DFT results

According to r2SCAN, monoclinic TiCu8Zn2 in C2/m has a ⟨V_Bader⟩(Ti) of 9.7 Å^3, a ⟨V_Bader⟩(Cu) of 12.6 Å^3 and a ⟨V_Bader⟩(Zn) of 11.9 Å^3.

At the r2SCAN level, tetragonal Hf4PtAl in I422 shows a ⟨V_Bader⟩(Hf) of 18.6 Å^3, a ⟨V_Bader⟩(Pt) of 27.3 Å^3 and a ⟨V_Bader⟩(Al) of 17.0 Å^3.

At the r2SCAN level, monoclinic La2Pd6Ge in C2/m shows a ⟨V_Bader⟩(La) of 20.4 Å^3, a ⟨V_Bader⟩(Pd) of 19.1 Å^3 and a ⟨V_Bader⟩(Ge) of 15.5 Å^3.

According to r2SCAN, orthorhombic Mn2Ni5As3 in Cmc21 has a ⟨V_Bader⟩(Mn) of 11.0 Å^3, a ⟨V_Bader⟩(Ni) of 11.7 Å^3 and a ⟨V_Bader⟩(As) of 16.2 Å^3.

At the r2SCAN level, orthorhombic Pd2ZrSi in Cmcm shows a ⟨V_Bader⟩(Pd) of 18.6 Å^3, a ⟨V_Bader⟩(Zr) of 13.8 Å^3 and a ⟨V_Bader⟩(Si) of 13.2 Å^3.

At the r2SCAN+rVV10 level, monoclinic Sr5P8 in C2/m shows a ⟨V_Bader⟩(Sr) of 19.7 Å^3 and a ⟨V_Bader⟩(P) of 29.3 Å^3.

At the r2SCAN level, ScMoSi in Pnma shows a ⟨V_Bader⟩(Sc) of 11.0 Å^3, a ⟨V_Bader⟩(Mo) of 19.1 Å^3 and a ⟨V_Bader⟩(Si) of 20.6 Å^3.

At the r2SCAN level, monoclinic Au8In2Sb in C2/m shows a ⟨V_Bader⟩(Au) of 20.9 Å^3, a ⟨V_Bader⟩(In) of 16.9 Å^3 and a ⟨V_Bader⟩(Sb) of 21.3 Å^3.

At the r2SCAN level, tetragonal Mg2PtAg in P4/mmm shows a ⟨V_Bader⟩(Mg) of 5.6 Å^3, a ⟨V_Bader⟩(Pt) of 28.8 Å^3 and a ⟨V_Bader⟩(Ag) of 27.0 Å^3.

At the r2SCAN+rVV10 level, orthorhombic BaLaCuTe3 in Pnma shows a ⟨V_Bader⟩(Ba) of 28.6 Å^3, a ⟨V_Bader⟩(La) of 22.9 Å^3, a ⟨V_Bader⟩(Cu) of 17.1 Å^3 and a ⟨V_Bader⟩(Te) of 43.5 Å^3.

According to r2SCAN, tetragonal NaHg6Tl in P4/mmm has a ⟨V_Bader⟩(Na) of 9.6 Å^3, a ⟨V_Bader⟩(Hg) of 28.7 Å^3 and a ⟨V_Bader⟩(Tl) of 26.6 Å^3.

According to r2SCAN+rVV10, monoclinic C11H19NO8 in P21 has a ⟨V_Bader⟩(C) of 7.3 Å^3, a ⟨V_Bader⟩(H) of 5.0 Å^3, a ⟨V_Bader⟩(O) of 15.9 Å^3 and a ⟨V_Bader⟩(N) of 7.3 Å^3.